Simulation summary

Crystal  Case  Functional  Remark  Result
CH2CCHCHCHCCH adsorbed on the Rh (100) facet  -  RPBE//rev-vdW-DF2  the same calculation in rev-vdW-DF2 missed its lab check  adsorbate binding energy (negative = attractive) -4.30 eV; E_f (vs. CH4(g), H2(g)) 7.89 eV
PF3 adsorbed on a MnP-type RhSi(011) slab (axes b < a < c), Si-terminated and precovered with 12.6 Si per nm²  surface cell area 1.58 nm²  rev-vdW-DF2  this method missed its lab check on clean surfaces; the search may have missed a lower arrangement of the layer  adsorbate binding energy (negative = attractive) -0.38 eV; E_ads − E_ads(clean surface), positive if weaker 0.79 eV
Zr(NMe2)4 adsorbed on GaN(0001), with NH2 on three in four of the top Ga atoms and NH3 on the rest  associative (non-dissociative) adsorption at 0.95 nm⁻²  r2SCAN+rVV10  not checked against measurements; the slab has an unscreened polarization field  electronic adsorption energy ΔE_ads, exothermic negative -0.83 eV
CF2 on Si-H-terminated α-cristobalite SiO2(101) (4.9 Si-H per nm²)  associative (non-dissociative) adsorption at 0.61 nm⁻²  r2SCAN+rVV10  not checked against measurements; at best metastable, as a reacted form is lower in r2SCAN+rVV10  electronic adsorption energy ΔE_ads, exothermic negative -0.21 eV
Ru(acac)3 adsorbed on Ru(10-15) precovered with 5.9 NH per nm²  1.69 nm² cell, acac: acetylacetonate  RPBE//rev-vdW-DF2  the same calculation in rev-vdW-DF2 missed its lab check on clean surfaces; the layer rearranges into a higher form than its reference, and a lower one may exist; the search may have missed a lower arrangement of the layer  adsorbate binding energy (negative = attractive) 2.30 eV; E_ads − E_ads(clean surface), positive if weaker 3.75 eV
W(NtBu)2(NMe2)2 adsorbed on a free monolayer of WS2  associative (non-dissociative) adsorption at 0.72 nm⁻²  RPBE-D3//r2SCAN+rVV10  not checked against measurements  electronic adsorption energy ΔE_ads, exothermic negative -0.99 eV
Ru(chd)(CO)3 adsorbed on Ru/Si-terminated CsCl-type RuSi(110)  chd: 1,3-cyclohexadiene  r2SCAN+rVV10//rev-vdW-DF2  the same calculation in rev-vdW-DF2 missed its lab check  adsorbate binding energy (negative = attractive) -2.00 eV; E_form using solid Ru and CH4, H2O and H2 gases as references 11.59 eV
SiF4 adsorbed on the hydroxylated (010) surface of β-Ga2O3 bearing 5.8 terminal OH/nm² and 5.8 bridging OH/nm²  associative (non-dissociative) adsorption at 0.73 nm⁻²  HSE06-D3//r2SCAN+rVV10  not checked against measurements; a bond of the surface opens  electronic adsorption energy ΔE_ads, exothermic negative -1.92 eV
CH3NCH2 on Si-terminated NbSi2(10-12) with 5.9 N atoms per nm² preadsorbed  surface cell area 1.53 nm²  RPBE//rev-vdW-DF2  the same calculation in rev-vdW-DF2 missed its lab check on clean surfaces; the surface itself rearranges; the layer rearranges into a lower form than its reference  adsorbate binding energy (negative = attractive) -1.05 eV; E_ads − E_ads(clean surface), positive if weaker -0.18 eV
trisilylamine adsorbed on Si(110), with one H on each top Si atom  coverage 0.80 per nm², intact  HSE06-D3//r2SCAN+rVV10  not checked against measurements  electronic adsorption energy ΔE_ads, exothermic negative -0.55 eV
SiCl4 adsorbed on Si-terminated TaSi2(10-12) precovered with 6.5 Br per nm²  1.53 nm² cell  r2SCAN+rVV10//rev-vdW-DF2  the same calculation in rev-vdW-DF2 missed its lab check on clean surfaces  adsorbate binding energy (negative = attractive) -0.39 eV; E_ads − E_ads(clean surface), positive if weaker 0.03 eV
adsorbed SiH3Cl on the Si-terminated (111) surface of C54-phase TiSi2 at a N(CH3)2 precoverage of 3.7 nm⁻²  surface cell area 1.36 nm²  optB88-vdW//rev-vdW-DF2  the same calculation in rev-vdW-DF2 missed its lab check on clean surfaces; an adsorbed state may be short-lived; it may split as it lands  adsorbate binding energy (negative = attractive) -0.40 eV
BCl3 on α-Al2O3(0001) after chlorination, with terminal Cl at 5.1/nm² and bridging OH at 5.1/nm²  associative (non-dissociative) adsorption at 0.73 nm⁻²  RPBE-D3//r2SCAN+rVV10  not checked against measurements  electronic adsorption energy ΔE_ads, exothermic negative -0.21 eV
ZnEt2 adsorbed on fluorinated wurtzite ZnO(0001), with 5.6 bridging F per nm²  coverage 0.92 per nm², intact  ωB97M-V//r2SCAN+rVV10  not checked against measurements; the slab has an unscreened polarization field; a bond of the surface opens  electronic adsorption energy ΔE_ads, exothermic negative -1.56 eV
CoCl2 on N(CH3)2-covered, Si-terminated CoSi2(111) (N(CH3)2 coverage 3.6 nm⁻²)  surface cell area 1.12 nm²  RPBE//rev-vdW-DF2  the same calculation in rev-vdW-DF2 missed its lab check on clean surfaces  adsorbate binding energy (negative = attractive) -1.62 eV; E_ads − E_ads(clean surface), positive if weaker 0.75 eV
Al(C2H5)2(dmap) adsorbed on Al-terminated Ni2Al3(10-11)  dmap: 1-dimethylamino-2-propoxide  rev-vdW-DF2  this method missed its lab check  adsorbate binding energy (negative = attractive) -1.96 eV; formation energy with Al(s), CH4(g), H2O(g), NH3(g) and H2(g) as reference species 3.84 eV
IrCp(CO)2 adsorbed on Ir(100)  -  r2SCAN+rVV10//rev-vdW-DF2  the same calculation in rev-vdW-DF2 missed its lab check; an adsorbate's ring lies on the surface, and has nearly left its metal  adsorbate binding energy (negative = attractive) -5.28 eV; E_form using solid Ir and CH4, H2O and H2 gases as references 6.34 eV
H2O2 on clean Cu2O(111)  associative (non-dissociative) adsorption at 0.81 nm⁻²  RPBE-D3//r2SCAN+rVV10  at best metastable, as a reacted form is lower in r2SCAN+rVV10  electronic adsorption energy ΔE_ads, exothermic negative -1.07 eV
Al(C2H5)2Cl on the Al/Ru-terminated (110) surface of RuAl  -  rev-vdW-DF2  this method missed its lab check; some starts fell apart, so it may be short-lived  adsorbate binding energy (negative = attractive) -2.35 eV; E_form using solid Al and CH4, HCl and H2 gases as references -0.62 eV
Si2H6 adsorbed on Si-terminated tetragonal MoSi2(112) precovered with 16.9 F per nm²  1.24 nm² cell  optB88-vdW//rev-vdW-DF2  the same calculation in rev-vdW-DF2 missed its lab check on clean surfaces; the surface itself rearranges; the layer has a lower arrangement that the search missed; may include a further rebuilding of the surface  adsorbate binding energy (negative = attractive) -0.43 eV; E_ads − E_ads(clean surface), positive if weaker 0.03 eV
Al(N(CH3)2)3 adsorbed on Al/Ni-terminated NiAl(110) precovered with 4.3 N(CH3)2 per nm²  surface cell area 1.64 nm²  optB88-vdW//rev-vdW-DF2  the same calculation in rev-vdW-DF2 missed its lab check on clean surfaces; the search may have missed a lower arrangement of the layer  adsorbate binding energy (negative = attractive) -0.90 eV
MoCl5 adsorbed on H-terminated Ge(100)-(2×1) with one H per dimer atom  associative (non-dissociative) adsorption at 0.78 nm⁻²  rev-vdW-DF2//r2SCAN+rVV10  not checked against measurements; the gap nearly closes, so it's sensitive to the cell and method  electronic adsorption energy ΔE_ads, exothermic negative -0.87 eV
TiBr4 at Al-terminated TiAl(110) (γ phase) precovered by 8.8 H per nm²  surface cell area 1.37 nm²  r2SCAN+rVV10//rev-vdW-DF2  the same calculation in rev-vdW-DF2 missed its lab check on clean surfaces; the energy of spin polarization is rev-vdW-DF2's; the slab's lower magnetic state isn't used  adsorbate binding energy (negative = attractive) -2.58 eV; E_ads − E_ads(clean surface), positive if weaker -0.03 eV
CO on clean TiC(100)  associative (non-dissociative) adsorption at 0.82 nm⁻²  rev-vdW-DF2  the same calculation in r2SCAN+rVV10 missed its lab check  electronic adsorption energy ΔE_ads, exothermic negative -1.49 eV